With PBEsol on HSE06 bands+SOC, we obtain for ordered Ga₀.₂₅Al₀.₇₅N (space group P3m1, trigonal) a μh (⊥ c, 300 K) of 37.68 cm²/Vs, a hole mobility along the c axis at room temperature of 0.364 cm²/Vs, a longitudinal hole mobility μh (along the stress, T = 300 K) of 0.364 cm²/Vs and an average μh normal to the stress axis at room temperature of 37.68 cm²/Vs.
Calculations on wurtzite zinc telluride with PBEsol on HSE06 bands+SOC yield a μh (⊥ c, 300 K) of 178.5 cm²/Vs, a hole mobility along the c axis at room temperature of 90.83 cm²/Vs, a longitudinal hole mobility μh (along the stress, T = 300 K) of 90.83 cm²/Vs and an average μh normal to the stress axis at room temperature of 178.5 cm²/Vs. As measured, ZnTe (F-43m) has a hole mobility of 100 cm²/(V s) (298 K) and a hole mobility of 0.01 m²/(V s) (300 K, p-type).
With PBEsol on HSE06 bands+SOC, we obtain for InGaN2 (space group R-3m) a μh (⊥ c, 300 K) of 57.31 cm²/Vs, a hole mobility along the c axis at room temperature of 106.0 cm²/Vs, a μp (∥ strained plane, avg., 300 K) of 81.66 cm²/Vs and a p-type carrier mobility at room temperature, perpendicular to the plane of applied strain of 57.31 cm²/Vs.
With PBEsol on HSE06 bands+SOC, we obtain for wurtzite aluminum phosphide (space group P6₃mc, hexagonal) a μh (⊥ c, 300 K) of 117.6 cm²/Vs, a hole mobility along the c axis at room temperature of 82.70 cm²/Vs, a μp (∥ strained plane, avg., 300 K) of 117.6 cm²/Vs and a p-type carrier mobility at room temperature, perpendicular to the plane of applied strain of 82.70 cm²/Vs.
Calculations on ScGaAlN₃ (space group I4mm, tetragonal) with PBEsol on HSE06 bands+SOC yield a μh (⊥ c, 300 K) of 197.7 cm²/Vs, a hole mobility along the c axis at room temperature of 80.39 cm²/Vs, a longitudinal hole mobility μh (along the stress, T = 300 K) of 80.39 cm²/Vs and an average μh normal to the stress axis at room temperature of 197.7 cm²/Vs.
With PBEsol on HSE06 bands+SOC, we obtain for WSSe (space group P3̄m1, trigonal) a μh (⊥ c, 300 K) of 402.2 cm²/Vs and a μp (∥ strained plane, avg., 300 K) of 402.2 cm²/Vs.
With PBEsol on HSE06 bands+SOC, we obtain for ordered CdSe₀.₅Te₀.₅ (space group R3m, rhombohedral) a μh (⊥ c, 300 K) of 160.0 cm²/Vs, a hole mobility along the c axis at room temperature of 27.82 cm²/Vs, a longitudinal hole mobility μh (along the stress, T = 300 K) of 27.82 cm²/Vs and an average μh normal to the stress axis at room temperature of 160.0 cm²/Vs.
Calculations on ScIn₂N₃ (space group P3̄m1, trigonal) with PBEsol on HSE06 bands+SOC yield a μh (⊥ c, 300 K) of 161.1 cm²/Vs, a hole mobility along the c axis at room temperature of 46.14 cm²/Vs, a μp (∥ strained plane, avg., 300 K) of 161.1 cm²/Vs and a p-type carrier mobility at room temperature, perpendicular to the plane of applied strain of 46.14 cm²/Vs.
Calculations on ordered Cd₀.₅Zn₀.₅Se (space group P4̄m2, tetragonal) with PBEsol on HSE06 bands+SOC (remark: doubtful) yield a μh (⊥ c, 300 K) of 70.49 cm²/Vs, a hole mobility along the c axis at room temperature of 49.22 cm²/Vs, a μp (∥ strained plane, avg., 300 K) of 70.49 cm²/Vs and a p-type carrier mobility at room temperature, perpendicular to the plane of applied strain of 49.22 cm²/Vs.
With PBEsol on HSE06 bands+SOC, we obtain for ordered Sn₀.₁₂₅Si₀.₈₇₅ (space group I4̄2m, tetragonal) (remark: doubtful) a μh (⊥ c, 300 K) of 1535 cm²/Vs, a hole mobility along the c axis at room temperature of 1407 cm²/Vs, a μp (∥ strained plane, avg., 300 K) of 1535 cm²/Vs and a p-type carrier mobility at room temperature, perpendicular to the plane of applied strain of 1407 cm²/Vs.
Calculations on HfSnS4 (space group P-3m1) with PBEsol on HSE06 bands+SOC yield a μh (⊥ c, 300 K) of 17.37 cm²/Vs and a μp (∥ strained plane, avg., 300 K) of 17.37 cm²/Vs.
With PBEsol on HSE06 bands+SOC, we obtain for Al₂BAs₃ (space group P3m1, trigonal) a μh (⊥ c, 300 K) of 601.3 cm²/Vs, a hole mobility along the c axis at room temperature of 147.0 cm²/Vs, a μp (∥ strained plane, avg., 300 K) of 601.3 cm²/Vs and a p-type carrier mobility at room temperature, perpendicular to the plane of applied strain of 147.0 cm²/Vs.
Calculations on chalcopyrite-type zinc germanium phosphide with PBEsol on HSE06 bands+SOC yield a μh (⊥ c, 300 K) of 417.0 cm²/Vs, a hole mobility along the c axis at room temperature of 514.0 cm²/Vs, a μp (∥ strained plane, avg., 300 K) of 417.0 cm²/Vs and a p-type carrier mobility at room temperature, perpendicular to the plane of applied strain of 514.0 cm²/Vs. In experiments on it, the hole mobility is 20 cm²/(V s) (1e+11 carriers per cm³, 298 K), the hole mobility is 20 cm²/(V s) (1e+13 carriers per cm³, p-type) and the hole mobility is 20 cm²/(V s) (chalcopyrite).
With PBEsol on HSE06 bands+SOC, we obtain for tetragonal SiS2 (space group I-42d) a μh (⊥ c, 300 K) of 23.24 cm²/Vs, a hole mobility along the c axis at room temperature of 22.97 cm²/Vs, a longitudinal hole mobility μh (along the stress, T = 300 K) of 23.24 cm²/Vs and an average μh normal to the stress axis at room temperature of 23.10 cm²/Vs.
With PBEsol on HSE06 bands+SOC, we obtain for Al₂BP₂As (space group P3m1, trigonal) a μh (⊥ c, 300 K) of 388.8 cm²/Vs, a hole mobility along the c axis at room temperature of 62.02 cm²/Vs, a μp (∥ strained plane, avg., 300 K) of 388.8 cm²/Vs and a p-type carrier mobility at room temperature, perpendicular to the plane of applied strain of 62.02 cm²/Vs.
With PBEsol on HSE06 bands+SOC, we obtain for ordered ZnS₀.₅Te₀.₅ (space group P3m1, trigonal) a μh (⊥ c, 300 K) of 187.4 cm²/Vs, a hole mobility along the c axis at room temperature of 26.85 cm²/Vs, a longitudinal hole mobility μh (along the stress, T = 300 K) of 26.85 cm²/Vs and an average μh normal to the stress axis at room temperature of 187.4 cm²/Vs.
Calculations on ordered In₀.₅Al₀.₅P (space group P4̄m2, tetragonal) with PBEsol on HSE06 bands+SOC yield a μh (⊥ c, 300 K) of 196.5 cm²/Vs, a hole mobility along the c axis at room temperature of 186.8 cm²/Vs, a μp (∥ strained plane, avg., 300 K) of 191.6 cm²/Vs and a p-type carrier mobility at room temperature, perpendicular to the plane of applied strain of 196.5 cm²/Vs.
With PBEsol on HSE06 bands+SOC, we obtain for B₃N₂P (space group I4̄m2, tetragonal) a μh (⊥ c, 300 K) of 214.2 cm²/Vs, a hole mobility along the c axis at room temperature of 86.75 cm²/Vs, a longitudinal hole mobility μh (along the stress, T = 300 K) of 214.2 cm²/Vs and an average μh normal to the stress axis at room temperature of 150.5 cm²/Vs.
With PBEsol on HSE06 bands+SOC, we obtain for BeZnSeTe (space group R3m) (remark: doubtful) a μh (⊥ c, 300 K) of 264.9 cm²/Vs, a hole mobility along the c axis at room temperature of 81.59 cm²/Vs, a longitudinal hole mobility μh (along the stress, T = 300 K) of 264.9 cm²/Vs and an average μh normal to the stress axis at room temperature of 173.3 cm²/Vs.
Calculations on Zn₃S₂Se (space group I4̄m2, tetragonal) with PBEsol on HSE06 bands+SOC (remark: doubtful) yield a μh (⊥ c, 300 K) of 64.53 cm²/Vs, a hole mobility along the c axis at room temperature of 44.09 cm²/Vs, a μp (∥ strained plane, avg., 300 K) of 54.31 cm²/Vs and a p-type carrier mobility at room temperature, perpendicular to the plane of applied strain of 64.53 cm²/Vs.
With PBEsol on HSE06 bands+SOC, we obtain for ordered AlP₀.₅Sb₀.₅ (space group P3m1, trigonal) a μh (⊥ c, 300 K) of 795.0 cm²/Vs, a hole mobility along the c axis at room temperature of 128.5 cm²/Vs, a μp (∥ strained plane, avg., 300 K) of 795.0 cm²/Vs and a p-type carrier mobility at room temperature, perpendicular to the plane of applied strain of 128.5 cm²/Vs.